ZrO₂ in the centrosymmetric, antipolar orthorhombic Pbca structure, clamped to the polar phase's (011) plane at -3% biaxial strain, in its own lowest orientation; r2SCAN meta-GGA (remark: not checked against measurements); smallest pseudocubic lattice constant 5.057 angstrom; median of the three pseudocubic lattice parameters 5.084 angstrom; longest cell edge in the pseudocubic setting 5.127 angstrom
HfO₂ with an interfacial layer of SiO₂ on Si₀.₅Ge₀.₅(001) strained to match silicon, interstitial H (charge +1; 8.1 Å into the Si0.5Ge0.5 from the Si0.5Ge0.5/SiO2 interface at the channel's lower face; nearest its centre are H at 0.0 Å, Si at 1.6 Å and Ge at 1.7 Å) in a stack; PBEsol on HSE06 geometries (remark: atoms' shifts narrowly missed their lab check; one small model of the interface; the alloy is an ordered stand-in; includes a wider rearrangement of the stack; atoms move off their sites); defect-induced initial-state ΔEB(Si 2p) for one atom at a distance of 1.6 Å from the defect center 0.65 eV; defect-induced initial-state ΔEB(Ge 2p) for one atom at a distance of 1.7 Å from the defect center 0.88 eV; defect-induced Si 2p core-level binding energy shift (initial-state approximation, mean of 2 atoms at 3.0 Å from the defect centre) 0.24 eV; defect-induced initial-state ΔEB(Ge 2p) for one atom at a distance of 3.1 Å from the defect center 0.32 eV; defect-induced Si 2p core-level binding energy shift (initial-state approximation, single atom at 3.1 Å from the defect centre, lower-valued of 2 groups there) 0.12 eV; defect-induced initial-state Si 2p binding-energy shift for one atom 3.1 Å from the defect center (higher-valued of 2 site types at that distance) 0.24 eV
Si3N4 on Si(111), N atom (bonded to 1 H at 1.01 Å and 2 Si at 1.68 to 1.72 Å; 3.2 Å from the defect's centre; 5.0 Å into the amorphous Si3N4 from the other interface) at an N vacancy (charge +1; 4.2 Å into the amorphous Si3N4 from the interface) in a stack; HSE06 hybrid DFT (remark: one small model of the interface; atoms move off their sites); ground-state IAO charge of N -1.02 e
reaction MoCp(CO)2(NO)* → MoCp(CO)2* + NO* on Mo(110) precovered with 4.6 NH per nm², 1.75 nm² cell; optB88-vdW//rev-vdW-DF2 (remark: the same calculation in rev-vdW-DF2 missed its lab check on clean surfaces' barriers; the saddle has no imaginary mode on a rigid slab; a lower path, on which other bonds change too, may exist); transition-state energy referenced to the vapour-phase reactant -4.41 eV; transition-state energy relative to that on the clean surface, both referenced to the gas phase 1.02 eV
4H-carborundum (P6₃mc), carbon–boron complex (C_Si–B_Si), in its lowest form at each charge; r2SCAN meta-GGA (remark: not checked against measurements); lowest principal value of the defect elastic dipole, q = +1, Fermi energy at the valence-band maximum (expansion positive) -24.0 eV; middle of the three eigenvalues of the elastic dipole P, charge state q = +1, Fermi level pinned at the VBM, P > 0 for expansion -19.1 eV; largest principal value of the elastic dipole tensor in charge state +1 with the Fermi level at the VBM (positive for lattice expansion) -11.4 eV
non-crystalline SiO₂ bearing 4.1 surface OH groups per nm², reaction (O)2Si(SiCl3)Cl* + H2O → (O)2Si(SiCl3)(OH)* + HCl (co-reactant's ligand exchange; following O-H* + Si2Cl6 → O-Si(SiCl3)Cl2* + HCl and then O-H* + O-Si(SiCl3)Cl2* → (O)2Si(SiCl3)Cl* + HCl; the grafted Si is bonded to two O of the surface; SiCl3 = trichlorosilyl), 1.45 nm² cell; transition-state theory on r2SCAN+rVV10 (remark: this method missed its lab check on barriers; a higher saddle may lie on the way; one patch of a glass that a learned potential made); log_10 k(300 °C) for barrier crossing by the adsorbed reactant (k in s⁻¹) 5.4; log_10 k(400 °C) for barrier crossing by the adsorbed reactant (k in s⁻¹) 6.2
added chlorine atom in amorphous Ta₄N, in one cell, at the highest saddle of the easiest endless path, with nearby atoms Ta 2.47, Ta 2.47, Ta 2.49, Ta 2.51, Ta 2.62, Ta 2.98 Å away, without zero-point energy; RPBE on rescaled r2SCAN geometries (remark: not checked against measurements; a most stable site has a host atom moved to another place, and a lower one may have been missed; for H in metallic glasses such barriers are mostly above the measured ones; a learned potential made the glass); diffusivity activation energy (Ea) 2.26 eV
TaN (tantalum(III) nitride) (P6̄m2), Arᵢ migration, at rest Ar takes a site of N and pushes that atom out, in the slowest direction, within the (001) plane; r2SCAN+rVV10 + harmonic transition-state theory on rescaled r2SCAN geometries and vibrations (remark: not checked against measurements; the small cell strains the interstitial, raising its energy; a lower, broken-up form of the interstitial isn't counted; the small cell strains the saddle, raising its energy; a lower path may have been missed; most of the impurity would be trapped at vacancies, so a measured diffusivity would be lower; reaching this path from the most stable site may cost more); log₁₀[D(100 °C)/(m² s⁻¹)] -50.5; log₁₀[D(400 °C)/(m² s⁻¹)] -31.0; log₁₀[D(800 °C)/(m² s⁻¹)] -22.0; activation energy for diffusion from the Arrhenius slope at 400 °C 3.23 eV; common logarithm of the diffusion frequency factor D₀ in m²/s at 400 °C -6.8
P63mc 4H-SiC with 2.78% S occupancy of the Si sublattice (1.3×10²¹ cm⁻³), periodic array of neutral dopants, site beside 4 C (hexagonal), at the undoped r2SCAN lattice, site symmetry m, no spin-orbit coupling; LAK on r2SCAN geometries (remark: not checked against measurements; another form is close in energy, and other methods may prefer it); ΔE on doping of the lowest split VBM level -0.394 eV; spectral weight (SW) of the lowest of the levels split from the top of the valence band 11 %; doping shift ΔEv of the second-lowest-energy component of the split VB edge -0.037 eV; Bloch spectral weight of the second level of the split VBM in order of increasing energy 48 %; change on doping of the energy of the third-lowest level split off the valence band edge 0.202 eV; spectral weight of the third-lowest split valence-band-edge level 30 %
non-crystalline In–Ga–Zn oxide with [In]:[Ga]:[Zn] = 1:3:2, O atom (bonded to 2 Ga and 1 Zn; 3.09 Å from the defect) at an O vacancy with one H 3.9 Å away (charge -1; as H on metal; the missing O was bonded to 1 Ga and 3 Zn; the metals nearest to the vacant site are Ga at 1.6 Å, Zn at 1.6 Å, Ga at 2.0 Å, Ga at 3.2 Å and Ga at 3.3 Å); LAK on r2SCAN geometries (remark: such values missed their lab check; a learned potential made the glass; it may ionize in a larger cell; metals trap two of the electrons, and in HSE06 such forms are almost never as stable as charge +1); oxygen-17 quadrupolar coupling C_Q 3.87 MHz
bare Ni(111), ordered monolayer of the carboxylic acid C7H5F9O2 (R-COOH → RCOO* + ½ H2, R = 1H,1H,2H,2H-perfluorohexyl), 3.21 molecules per nm², 1 per cell; BEEF-vdW on rev-vdW-DF2 geometries (remark: not checked against measurements); monolayer formation energy per molecule from the uncoated substrate and the vapor (negative values favorable) -1.12 eV; WF of the uncoated surface 5.27 eV
amorphous In-Ga-Zn oxide (In:Ga:Zn = 2:3:1), O atom (neighbours Ga at 1.83 Å (which has 4 O), Ga at 1.85 Å (4 O), In at 2.19 Å (6 O)), defect-free, quenched sample 1, 1 eV broadening, energy scale calibrated to ZnO's measured peak; r2SCAN with a full core hole (remark: such values missed their lab check; a learned potential made the glass); photon energy at which the O K-edge absorption cross section first reaches 0.25 Mb 532.61 eV; centroid energy of the O K-edge absorption spectrum between 528 and 548 eV 538.54 eV; energy position E_max of the only O K-edge XAS maximum 536.0 eV
EtSH adsorbed on hydroxylated tetragonal SrTiO3(001), SrO-ended, with 3.3 OH that bridge two Sr and 3.3 lattice OH per nm², coverage 0.83 per nm², intact; r2SCAN+rVV10 (remark: the real surface's reconstruction is left out; the surface is metastable, as it has a lower form; at best metastable, as a reacted form is lower in r2SCAN+rVV10); shortest bond from adsorbate S to surface Sr 3.15 angstrom; shortest donor-H-to-acceptor distance in S-H···O hydrogen bonds from the adsorbate 1.74 angstrom; largest S-H bond length change, adsorbed minus free molecule 0.049 angstrom
unfunctionalized (101̄0) face of ZnO in the wurtzite structure, F atom (bonded to 2 Zn of the surface) of the adsorbed product of the step WF5* → WF4* + F* (earlier: WF6 dissociates at its bond to F), coverage 0.75 per nm²; r2SCAN ΔSCF on r2SCAN+rVV10 geometries (remark: not checked against measurements; the product may have lower forms); F 1s binding energy shift relative to F bonded to W in gas-phase WF₆ -4.48 eV; F 1s binding-energy shift excluding final-state relaxation, relative to F bound to W in gaseous WF₆ -3.19 eV; electronic relaxation part of the fluorine 1s XPS shift, referenced to F attached to W in WF₆ vapour -1.29 eV
β-ZrF₄(100) carrying one extra ZrF₄ formula unit, reaction Zr(NMe2)3* + F* → ZrF(NMe2)3(g) at the added Zr atom (originally bonded to 6 F), 1.54 nm² cell; rev-vdW-DF2//r2SCAN+rVV10 (remark: not checked against measurements); energy change on desorption of the etch product 2.58 eV
BN (F-43m), vacancy of N, net spin 0 μB at charge +1 and 1 μB at charge 0; DD-r2SCAN; charge-state transition level (0/+1) referenced to the VBM 5.06 eV; charge-state transition level (0/+1) under the CBM 1.62 eV